Ba₂MgN₂ (space group I4/mmm)
functional: r2SCAN meta-GGA
remark: doubtful
formation energy: -0.56 eV/atom